Crystal & Symmetry & Method & Result \\
\hline
YPd9Ga2 & #123 & DFT (r2SCAN) & bare plasma frequency ω_pl 3.47 eV; root mean square (RMS) electron velocity on the Fermi surface 3.27 ×10⁵ m/s; bulk resistivity × electron mean free path 16.0 ×10⁻¹⁶ Ω m²; lowest plasma frequency ω_p 3.00 eV; largest principal plasma frequency 3.68 eV; ρ_0λ along the best axis 14.6 ×10⁻¹⁶ Ω m² \\
VRh2Zn & Pmmm & DFT (r2SCAN) & bare plasma frequency ω_pl 2.74 eV; root mean square (RMS) electron velocity on the Fermi surface 2.97 ×10⁵ m/s; bulk resistivity × electron mean free path 22.0 ×10⁻¹⁶ Ω m²; lowest plasma frequency ω_p 2.35 eV; largest principal plasma frequency 3.08 eV; ρ_0λ along the best axis 16.7 ×10⁻¹⁶ Ω m² \\
PdSnGe & #216 & DFT (r2SCAN) & bare plasma frequency ω_pl 6.60 eV; root mean square (RMS) electron velocity on the Fermi surface 9.98 ×10⁵ m/s; bulk resistivity × electron mean free path 11.5 ×10⁻¹⁶ Ω m² \\
Y8GeSe4S3 & #166 & DFT (r2SCAN) & bare plasma frequency ω_pl 3.76 eV; root mean square (RMS) electron velocity on the Fermi surface 5.77 ×10⁵ m/s; bulk resistivity × electron mean free path 21.5 ×10⁻¹⁶ Ω m²; lowest plasma frequency ω_p 3.05 eV; largest principal plasma frequency 4.07 eV; ρ_0λ along the best axis 18.5 ×10⁻¹⁶ Ω m² \\
Mn3GaC & #221 & DFT (r2SCAN) & bare plasma frequency ω_pl 2.30 eV; root mean square (RMS) electron velocity on the Fermi surface 2.39 ×10⁵ m/s; bulk resistivity × electron mean free path 23.5 ×10⁻¹⁶ Ω m² \\
Y6C2TeSe3 & #12 & DFT (r2SCAN) & bare plasma frequency ω_pl 2.67 eV; root mean square (RMS) electron velocity on the Fermi surface 4.01 ×10⁵ m/s; bulk resistivity × electron mean free path 30.1 ×10⁻¹⁶ Ω m²; lowest plasma frequency ω_p 2.24 eV; largest principal plasma frequency 3.30 eV; ρ_0λ along the best axis 20.7 ×10⁻¹⁶ Ω m² \\
WRh2Cu & #59 & DFT (r2SCAN) & bare plasma frequency ω_pl 4.41 eV; root mean square (RMS) electron velocity on the Fermi surface 4.98 ×10⁵ m/s; bulk resistivity × electron mean free path 13.3 ×10⁻¹⁶ Ω m²; lowest plasma frequency ω_p 3.23 eV; largest principal plasma frequency 5.10 eV; ρ_0λ along the best axis 9.95 ×10⁻¹⁶ Ω m² \\
La5PdSn2 & #55 & DFT (r2SCAN) & bare plasma frequency ω_pl 1.54 eV; root mean square (RMS) electron velocity on the Fermi surface 2.05 ×10⁵ m/s; bulk resistivity × electron mean free path 45.1 ×10⁻¹⁶ Ω m²; lowest plasma frequency ω_p 1.07 eV; largest principal plasma frequency 2.15 eV; ρ_0λ along the best axis 24.7 ×10⁻¹⁶ Ω m² \\
Y2Ni3IrAs4 & #115 & DFT (r2SCAN) & bare plasma frequency ω_pl 3.27 eV; root mean square (RMS) electron velocity on the Fermi surface 3.96 ×10⁵ m/s; bulk resistivity × electron mean free path 20.5 ×10⁻¹⁶ Ω m²; lowest plasma frequency ω_p 2.86 eV; largest principal plasma frequency 3.45 eV; ρ_0λ along the best axis 16.8 ×10⁻¹⁶ Ω m² \\
Li3Au & Fm-3m & DFT (r2SCAN) & bare plasma frequency ω_pl 6.09 eV; root mean square (RMS) electron velocity on the Fermi surface 8.61 ×10⁵ m/s; bulk resistivity × electron mean free path 12.5 ×10⁻¹⁶ Ω m² \\
Co2VGa & Fm-3m & DFT (r2SCAN) & bare plasma frequency ω_pl 2.81 eV; root mean square (RMS) electron velocity on the Fermi surface 3.59 ×10⁵ m/s; bulk resistivity × electron mean free path 22.6 ×10⁻¹⁶ Ω m²; transport spin polarisation 100 % \\
PuRu3C & Pm-3m & DFT (r2SCAN) & bare plasma frequency ω_pl 4.25 eV; root mean square (RMS) electron velocity on the Fermi surface 4.83 ×10⁵ m/s; bulk resistivity × electron mean free path 15.2 ×10⁻¹⁶ Ω m² \\
Y3PdO & Cmcm & DFT (r2SCAN) & bare plasma frequency ω_pl 2.57 eV; root mean square (RMS) electron velocity on the Fermi surface 2.74 ×10⁵ m/s; bulk resistivity × electron mean free path 22.0 ×10⁻¹⁶ Ω m²; lowest plasma frequency ω_p 1.54 eV; largest principal plasma frequency 3.16 eV; ρ_0λ along the best axis 14.8 ×10⁻¹⁶ Ω m² \\
La5RuSi2 & #55 & DFT (r2SCAN) & bare plasma frequency ω_pl 2.15 eV; root mean square (RMS) electron velocity on the Fermi surface 2.38 ×10⁵ m/s; bulk resistivity × electron mean free path 27.5 ×10⁻¹⁶ Ω m²; lowest plasma frequency ω_p 1.99 eV; largest principal plasma frequency 2.40 eV; ρ_0λ along the best axis 22.1 ×10⁻¹⁶ Ω m² \\
Zr4TiRu5 & #123 & DFT (r2SCAN) & bare plasma frequency ω_pl 4.51 eV; root mean square (RMS) electron velocity on the Fermi surface 7.26 ×10⁵ m/s; bulk resistivity × electron mean free path 18.0 ×10⁻¹⁶ Ω m²; lowest plasma frequency ω_p 4.28 eV; largest principal plasma frequency 4.62 eV; ρ_0λ along the best axis 17.3 ×10⁻¹⁶ Ω m² \\
Ba2GaSe4 & #11 & r²SCAN+rVV10 & bare plasma frequency ω_pl 2.99 eV; root mean square (RMS) electron velocity on the Fermi surface 11.7 ×10⁵ m/s; bulk resistivity × electron mean free path 64.2 ×10⁻¹⁶ Ω m²; lowest plasma frequency ω_p 0.13 eV; largest principal plasma frequency 5.17 eV; ρ_0λ along the best axis 21.4 ×10⁻¹⁶ Ω m² \\
Rh4SiP & #166 & DFT (r2SCAN) & bare plasma frequency ω_pl 6.93 eV; root mean square (RMS) electron velocity on the Fermi surface 7.60 ×10⁵ m/s; bulk resistivity × electron mean free path 8.07 ×10⁻¹⁶ Ω m²; lowest plasma frequency ω_p 6.91 eV; largest principal plasma frequency 6.97 eV; ρ_0λ along the best axis 7.96 ×10⁻¹⁶ Ω m² \\
Pt13B2 & #2 & DFT (r2SCAN) & bare plasma frequency ω_pl 6.88 eV; root mean square (RMS) electron velocity on the Fermi surface 7.02 ×10⁵ m/s; bulk resistivity × electron mean free path 7.72 ×10⁻¹⁶ Ω m²; lowest plasma frequency ω_p 6.52 eV; largest principal plasma frequency 7.14 eV; ρ_0λ along the best axis 7.32 ×10⁻¹⁶ Ω m² \\
TiFeCuAl & F-43m & DFT (r2SCAN) & bare plasma frequency ω_pl 3.88 eV; root mean square (RMS) electron velocity on the Fermi surface 3.51 ×10⁵ m/s; bulk resistivity × electron mean free path 12.4 ×10⁻¹⁶ Ω m² \\
CeIrSi3 & #107 & DFT (r2SCAN) & bare plasma frequency ω_pl 2.29 eV; root mean square (RMS) electron velocity on the Fermi surface 3.38 ×10⁵ m/s; bulk resistivity × electron mean free path 34.1 ×10⁻¹⁶ Ω m²; lowest plasma frequency ω_p 2.13 eV; largest principal plasma frequency 2.58 eV; ρ_0λ along the best axis 27.9 ×10⁻¹⁶ Ω m² \\
Ca5Ag2Sn5 & #12 & DFT (r2SCAN) & bare plasma frequency ω_pl 3.41 eV; root mean square (RMS) electron velocity on the Fermi surface 5.53 ×10⁵ m/s; bulk resistivity × electron mean free path 25.2 ×10⁻¹⁶ Ω m²; lowest plasma frequency ω_p 3.35 eV; largest principal plasma frequency 3.53 eV; ρ_0λ along the best axis 23.9 ×10⁻¹⁶ Ω m² \\
Mg2Ir4In2B & #139 & DFT (r2SCAN) & bare plasma frequency ω_pl 5.44 eV; root mean square (RMS) electron velocity on the Fermi surface 8.36 ×10⁵ m/s; bulk resistivity × electron mean free path 14.4 ×10⁻¹⁶ Ω m²; lowest plasma frequency ω_p 4.86 eV; largest principal plasma frequency 6.43 eV; ρ_0λ along the best axis 10.8 ×10⁻¹⁶ Ω m² \\
BaMgAg4Zn2 & #166 & DFT (r2SCAN) & bare plasma frequency ω_pl 5.36 eV; root mean square (RMS) electron velocity on the Fermi surface 7.52 ×10⁵ m/s; bulk resistivity × electron mean free path 14.4 ×10⁻¹⁶ Ω m²; lowest plasma frequency ω_p 3.71 eV; largest principal plasma frequency 6.01 eV; ρ_0λ along the best axis 12.0 ×10⁻¹⁶ Ω m² \\
La6CoNi2 & #14 & DFT (r2SCAN) & bare plasma frequency ω_pl 1.87 eV; root mean square (RMS) electron velocity on the Fermi surface 1.97 ×10⁵ m/s; bulk resistivity × electron mean free path 30.5 ×10⁻¹⁶ Ω m²; lowest plasma frequency ω_p 1.67 eV; largest principal plasma frequency 2.00 eV; ρ_0λ along the best axis 26.7 ×10⁻¹⁶ Ω m² \\